First-principles data

compound; space group; theory; result
Ag2MnCO2F6; No. 12; HSE06 hybrid DFT; theoretical min. direct gap 3.07 eV
Bi2Tc2O7; Fd-3m; HSE06 hybrid DFT; theoretical min. direct gap 2.27 eV
Cr2SnO5; R-3m; r2SCAN+U+rVV10; theoretical min. direct gap 2.49 eV
Cs3MgInSn3; No. 11; HSE06 hybrid DFT; "theoretical min. direct gap 1.37 eV; theoretical energy gap including spin-orbit interaction 1.31 eV"